Computed values

DFT-HSE06 predicts that Ga-site Mo (MoGa) in β-gallium(III) oxide (C2/m, monoclinic) (charge +1, spin 1, on the Ga site with 6 O at a mean 2.00 Å, about C1 symmetry, nucleus: Ga with 6 O at 1.92 to 2.08 Å, 3.09 Å from the atom with the most spin) (remark: the isotropic part lacks core polarization) has an isotropic hyperfine parameter a(⁶⁹Ga) of 74.4 MHz and a b(⁶⁹Ga) (axial hf term, A∥ = a + 2b) of 1.63 MHz.
HSE06 ΔSCF predicts that an O atom (bonded to 1 Si at 1.62 Å, 1 Ga at 2.16 Å and 1 In at 2.18 Å; bonded to the added Si; 2.5 Å into the amorphous InGa3Zn2O8 from the interface) at Si on Ga's site with added H (charge +2; 1.8 Å into the amorphous InGa3Zn2O8 from the interface) in a stack of bilayer of a-HfO₂ on top of a-InGa₃Zn₂O₈ (remark: atoms' shifts narrowly missed their lab check; one small model of the interface; includes a wider rearrangement of the stack) has an O 1s CLS vs. mean BE inside defect-free a-InGa₃Zn₂O₈ of 0.73 eV.
RPBE ΔSCF on r2SCAN+rVV10 geometries predicts that a Cl atom (in Cl4Mo; bonded to Mo, and to Ni of the surface; one of 2 alike) of the adsorbed product of the step MoCl5 → MoCl4* + Cl* on bare Ni(111) surface (1.20 nm⁻² coverage) (remark: its lab check passed, but had no case like this; the product may have lower forms) has a BE(Cl 2p3/2) relative to the Fermi edge with single-line experimental calibration of 198.38 eV.
DFT-r2SCAN gives the S-S pair (SGe–SGe) in germanium (at the measured lattice, charge +2, D3d symmetry, local vibrational mode: the highest of 2, shared by the defect's S and S, 2-fold degenerate) an isotope shift of the harmonic wavenumber (³⁴S in place of ³²S at both of the defect's S) of -5.0 cm-1.
TASK predicts that oxygen vacancy (V_O) close to the interface between amorphous ZrO₂ and amorphous SiO₂ (4.1 Å from interface 2 in a-SiO₂, coordinated by 2 Si) (remark: one site in one model; not converged with the cell's size; the same calculation in HSE06 missed its lab check) has a Hubbard U of the defect level, U_eff, with q = +1 as the middle charge state of -1.46 eV.
rev-vdW-DF2 predicts that the band of the O-H stretch of hydrogen-bonded OH bonded to Si (the lower in wavenumber of 2 such; one mode per cell) at the reacting site before the step O-H* + Si(nPr)(OMe)3 → O-Si(OMe)3* + C3H8 on amorphous SiO2 with 4.1 OH per nm² (1.5 nm² cell) (remark: not checked against measurements; one small patch, and a learned potential made the glass) has a per-cell infrared absorption intensity for light polarized normal to the surface of 0.0 km/mol.
LAK on r2SCAN geometries predicts that the F-43m AlSb host with tellurium incorporated at 3.12% of the antimony lattice positions (5.4×10²⁰ cm⁻³) (periodic dopant array, charge state q = 0, cell fixed to the undoped r2SCAN+rVV10 lattice, no SOC) (remark: not checked against measurements) has a doping-induced valence band edge shift (aligned at the host cores) of -0.057 eV, an unfolded spectral weight of the valence band maximum of 99 %, a fraction of the valence band edge state on tellurium of 1.3 %, a ΔEC on doping (host-core aligned) of -0.052 eV, a remaining spectral weight at the bottom of the conduction band of 94 % and a Te-projected weight of the conduction-band edge of 4.5 %.
BEEF-vdW on rev-vdW-DF2 geometries predicts that an ordered monolayer of the carboxylic acid C5H10O2 (R-COOH → RCOO* + H*, R = butyl, H* on a surface anion) on bare MgO(100) (remark: not checked against measurements; a small difference, which magnifies errors) has an incremental reaction energy per added molecule (3.25 → 3.79 nm⁻², negative if exothermic) of -1.2 eV and an incremental reaction energy per added molecule (3.79 → 4.55 nm⁻², negative if exothermic) of -1.9 eV.
HISS + one-dimensional multiphonon theory with HSE06 coupling gives the S-vacancy pair (SAs–VAs) in gallium arsenide (net magnetization 1 μB (q = +1), 0 μB (q = 0)) (remark: one charge is never the lowest (negative U); one vibration describes it poorly; from an extrapolated curve; such values missed their lab check badly, and real capture can be far faster) a direct nonradiative multiphonon hole capture cross section at T = 300 K, initial charge state 0 of 7.6e-15 cm².
rev-vdW-DF2 with HSE06 band edges gives Sc on Zn's site in ZnTe (F-43m) (with the pure elements as reservoirs) (remark: not checked against measurements) a midgap formation energy of -0.50 eV and a thermodynamically stable charge state at EF = E_VBM + Eg/2 of 1 e.
DFT-PBEsol gives Bi migration by the vacancy mechanism in C (Fd-3m) (path: the lowest for long-range travel, on C's site, paired with a vacancy of C, charge -1) (remark: depends on the cell's size; the same calculation in r2SCAN missed its lab check) a ΔVm (> 0 if the migration barrier rises under compression) of 5.9 Å3, a minimum ∂Em/∂ε_biax over orientations, (001) plane, tensile strain positive of -493 meV/%, a strain derivative of the migration barrier for biaxial strain in the (001) plane (tensile positive), maximum over orientations of 124 meV/%, a (∂Em/∂ε)_min over orientations, uniaxial stress along [110], tension positive of -244 meV/% and a (∂Em/∂ε)_max over orientations, uniaxial stress along [110], tension positive of 361 meV/%.
PBEsol on HSE06 geometries gives the Mn-Li pair (Mn_{Ga}–Liᵢ) in gallium nitride (charge 0, spin 5/2, about Cs symmetry, nucleus: N with 1 Li at 1.94 Å, 3 Ga at 1.94 to 1.95 Å and 1 Mn at 2.15 Å, 2.15 Å from the atom with the most spin) a ¹⁴N isotropic hyperfine coupling constant of 3.08 MHz, an axial part b of the ¹⁴N hyperfine interaction (A∥ = a_iso + 2b) of 0.44 MHz, a CQ(¹⁴N) of -1.17 MHz and an atomic spin population (Voronoi partitioning) of 0.081 electrons.
PBEsol on r2SCAN geometries predicts that palladium in place of an tantalum atom in amorphous TaB₂ (arithmetic mean over sites) (remark: not checked against measurements; a learned potential made the glass; only 2 sites gave a value; sites were chosen for an easy hop of the host's atom) has an E_bind to an adjacent Ta vacancy (> 0 for attraction) of 0.08 eV and a vacancy-hop activation energy relative to Ta self-diffusion (migration barrier difference minus binding energy) of -1.89 eV.
DFT-HSE06 predicts that O-site S (SO) in monoclinic zirconium dioxide (P2₁/c, monoclinic) (charge -1, spin 1/2, on the O site with 3 Zr at a mean 2.09 Å, about C1 symmetry, nucleus: Zr with 7 O at 2.07 to 2.28 Å, 3.17 Å from the atom with the most spin) (remark: hardly checked against measurements for such a metal; much of the isotropic part may be the PAW potential's error; the isotropic part is numerically unsure by about 3 MHz; the orbital term is left out, and may be large; the isotropic part lacks core polarization) has an A(⁹¹Zr) principal value (smallest in magnitude) of 17.4 MHz, a zirconium-91 principal hyperfine coupling (intermediate in magnitude) of 33.6 MHz and a ⁹¹Zr hyperfine interaction tensor eigenvalue of greatest magnitude of 39.9 MHz.
PBEsol ΔSCF on r2SCAN+rVV10 geometries gives a surface Hf atom (bonded to 6 O, and to N of the adsorbate; 2.0 Å below the adsorbate-free surface's top heavy atom) beside intact adsorbed SiH2(NMe2)2 on OH-terminated m-HfO₂(1̄11) (terminal OH: 2.3 nm⁻², bridging OH: 2.3 nm⁻²) (0.76 nm⁻² coverage) (remark: its lab check passed, but had no case like this; a bond of the surface opens; less sure for a transition metal in a compound) a Hf 4f7/2 core-level shift with respect to the substrate line of 0.35 eV.
HSE06 on r2SCAN geometries gives an O atom (bonded to 4 Zn; 2.99 Å from the defect) at an O vacancy holding two H (charge +2; as one H on metal and a hydroxyl; the missing O was bonded to 4 Zn; nearest metals Zn at 1.9 Å, Zn at 2.0 Å, Zn at 2.4 Å, Zn at 2.7 Å and Zn at 3.5 Å) in amorphous ternary oxide containing gallium and zinc in a mole ratio of 1 to 5 (remark: such values missed their lab check; a learned potential made the glass) an oxygen-17 quadrupolar coupling C_Q of -1.99 MHz.
r2SCAN+rVV10//rev-vdW-DF2 gives the conversion of adsorbed Rh(acac)(CO)₂ into Rh(CH₃C(O)CHC(CH₂)O)(CO)₂* and H* on Rh(211) pre-covered with 5.6 CH₃ species nm⁻² (1.78 nm² cell, acac: acetylacetonate) (remark: the same calculation in rev-vdW-DF2 missed its lab check on clean surfaces' barriers; the slab's lower magnetic state isn't used) an activation energy (Ea) relative to the adsorbed reactant state of 0.44 eV and a transition-state level on the energy profile, with the gas-phase reactant as zero of -2.53 eV.
DFT-PBEsol predicts that the band of the torsion of NH2 bonded to Hf (mixed with the wag of NH2 bonded to Hf; rock of NH2 bonded to Hf; one mode per cell) at the reacting site after the step N-Hf(NH2)(NEtMe)2* + NH3 → N-Hf(NH2)2(NEtMe)* + HNEtMe (earlier: Hf(NEtMe)4 binds at N-H and loses NEtMe as HNEtMe, then NH3 replaces the grafted group's NEtMe with NH2, releasing HNEtMe) on NH₂/NH-terminated β-Si₃N₄(0001) (6.0 NH₂ nm⁻², 6.0 NH nm⁻²) (cell covering 1.5 square nanometres) (remark: not checked against measurements; the product may have lower forms; less sure, as it couples to atoms that were held; rough, from few k-points) has an in-plane infrared intensity Ix + Iy per cell of 54 km/mol.
DFT-HSE06 predicts that the Be-S pair (BeSi–SC) in 4H-silicon carbide (P6₃mc, hexagonal) (4H polytype, charge +1, spin 1/2, on the hexagonal site of Si and the quasi-cubic site of C, about C1 symmetry, nucleus: C with 3 Si at 1.87 Å and 1 Be at 2.08 Å, with the most spin) has a ¹³C isotropic hyperfine parameter a_iso of 46.1 MHz, an anisotropic ¹³C HFC A_aniso (A∥ = A_iso + 2A_aniso) of 44.5 MHz, an atomic spin population (Voronoi partitioning) of 0.467 electrons, a spin-up minus spin-down s occupation in the atom's PAW sphere of 0.015 electrons and a p contribution to the site's PAW-sphere spin magnetisation of 0.251 electrons.
DFT-HSE06 gives interstitial C near the interface of SiO2 on the polar faces of 4H-SiC (model 3) (4.8 Å into the amorphous SiO2 from interface 1, the Si face, (0001), of 4H-SiC against SiO2, bonded to 1 O + 1 Si at charge +2, bonded to 1 O + 2 Si at charge -2) (remark: one site in one model; includes a wider rearrangement of the stack; the defect moves or rebonds away from this site; its depth differs with its charge; this method missed its lab check; includes rebonding) a ΔQ (+2/0) of 22.0 amu^½ Å.
RPBE ΔSCF on r2SCAN+rVV10 geometries gives a surface Co atom (bonded to H and 7 Si, and to C of the adsorbate; 0.4 Å below the adsorbate-free surface's top heavy atom) beside reacted InMe3 (split into CH3In (on Co and Si), CH3 (on Co and Si) and CH3 (on Si)) on bare CoSi2(111), ending in a Si-Co-Si trilayer (coverage 0.91 per nm²) (remark: its lab check passed, but had no case like this; its calibration, in a metal, may not carry over; other products may be lower) a BE(Co 2p3/2) relative to the Fermi edge with single-line experimental calibration of 778.44 eV.
r2SCAN on r2SCAN+rVV10 geometries predicts that a C atom (in C3H9AlN; bonded to 3 H and N; one of 3 alike) of reacted AlH3(NMe3) (split into C3H11AlN (on Ir and O) and H (on Ir)) on Ir(111), with a quarter layer of O in fcc hollows (2×2) (coverage 0.98 per nm²) (remark: other products may be lower; the hole is probably overscreened in this small cell) has a net Bader charge of the core-ionized carbon atom, core-hole charge included of -0.82 e and a core-hole-induced increase in the adsorbate's Bader electron count (overestimates CT) of 0.36.
optB88-vdW//rev-vdW-DF2 predicts that CH₃CH(CH₃)OH* → CH₃C(CH₃)OH* + H* on Ru(0001) precovered with 0.6 cymene nm⁻² (1.59 nm² cell, cymene: p-cymene) (remark: the same calculation in rev-vdW-DF2 missed its lab check on clean surfaces' barriers; any barrier to entering the layer is left out) has a transition-state level on the energy profile, with the gas-phase reactant as zero of 0.00 eV.
DFT-r2SCAN gives a cadmium divacancy (VCd–VCd) in cadmium telluride (net charge -2 e) a Bader charge of one Te atom 4.6 Å from the defect center of -0.54 e, a Bader charge of one Te atom 4.9 Å from the defect center of -0.61 e, a Cd Bader charge averaged over 2 atoms located 5.0 Å from the center of the defect of 0.58 e, a Cd Bader charge averaged over 2 atoms located 5.9 Å from the center of the defect of 0.58 e, a Cd Bader charge averaged over 2 atoms located 6.0 Å from the center of the defect of 0.58 e and a Bader charge of one Cd atom 6.8 Å from the defect center of 0.58 e.
DFT-HSE06 predicts that a Pd interstitial (Pdᵢ) in α-germanium selenide (Pnma, orthorhombic) (remark: a lower state may be missing; a charge may not be stable; a further charge may be stable; this method missed its lab check) has a highest stable charge state of 2 e.
RPBE//rev-vdW-DF2 predicts that the reaction Al(MeCp)I* → Al(MeCp)* + I* on Al-terminated D023-ZrAl3(110) (remark: no saddle was found on the path) has an Ea along the proposed path (from the adsorbed reactant) of 0.00 eV.
DFT-r2SCAN predicts that a Zn atom (bonded to 3 O and 1 H; to 4 O without the defect; 1.83 Å from the defect) at an O vacancy holding one H (charge +1; as H on metal; the missing O was bonded to 4 Zn; nearest metals Zn at 1.9 Å, Zn at 1.9 Å, Zn at 2.0 Å, Zn at 2.5 Å and Zn at 3.5 Å) in amorphous ternary oxide containing indium and zinc in a mole ratio of 1 to 2 (remark: such values missed their lab check; a learned potential made the glass) has a nuclear quadrupole coupling constant C_Q of ⁶⁷Zn of -24.5 MHz and a quadrupolar asymmetry of 0.86.
DFT-r2SCAN gives an excess W atom in non-crystalline GeS₂ (defect charge +2, EF at mid-gap, mean over cells (lowest-energy site in each)) (remark: not checked against measurements; a learned potential made the glass; the guest binds to a flaw of the glass in some cells) a solution energy relative to bulk W of 0.42 eV and an incorporation energy relative to an isolated W atom of -7.50 eV.
rev-vdW-DF2//r2SCAN+rVV10 predicts that the reaction Ba(Me2amd)* + F* + H(Me2amd)(g) → Ba(Me2amd)2* + HF(g) (Me2amd = N,N'-dimethylacetamidinate) at a top Ba atom (originally bonded to 7 F) on BaF₂(111) surface (simulation cell with a 1.48 nm² cross-section parallel to the surface) (remark: not checked against measurements) has an energy change on ligand uptake of 1.21 eV.
DFT-r2SCAN predicts that a Ga atom (bonded to 4 O; 3.79 Å from the defect) at an O vacancy (charge 0; the missing O was bonded to 2 In and 2 Ga; nearest metals Ga at 1.5 Å, In at 1.8 Å, In at 2.2 Å, Ga at 2.5 Å and Ga at 3.7 Å) in amorphous ternary oxide containing indium and gallium in a mole ratio of 1 to 2 (remark: such values missed their lab check; a learned potential made the glass; the sign means little, as η is near 1) has a ⁷¹Ga quadrupolar coupling constant C_Q of 15.0 MHz and a quadrupolar asymmetry of 0.99.
r2SCAN with half a core hole gives an O atom (neighbours Ga at 1.88 Å (which has 4 O), Ga at 1.96 Å (4 O), Zn at 2.15 Å (3 O), In at 2.16 Å (5 O); 2.33 Å from the defect) at an O vacancy (charge 0; the missing O was bonded to 2 In, 1 Ga and 1 Zn; nearest metals Zn at 1.7 Å, Ga at 2.0 Å, In at 2.4 Å, In at 2.6 Å and Ga at 3.2 Å) in amorphous oxide with a metal composition of In:Ga:Zn = 4:1:1 (remark: such values missed their lab check; a learned potential made the glass) an O K-edge XANES onset shift (same atom, with defect minus without) of -0.56 eV and an O K-edge XAS centroid shift vs. the same atom in the defect-free structure of -0.30 eV.
DFT-PBEsol predicts that a large two-dimensional adatom island on the (0001) face of cobalt (P6₃/mmc, hexagonal) (no reconstruction, 2D Wulff construction at 0 K, edges: close-packed steps alternating A and B, and the open step parallel to [11̄00]) (remark: the same calculation in r2SCAN+rVV10 missed its lab check) has a greatest island width divided by narrowest island width of 1.11, a perimeter fraction of close-packed steps (alternating A/B) of 84 % and an open [11̄00] step share of the island perimeter of 16 %.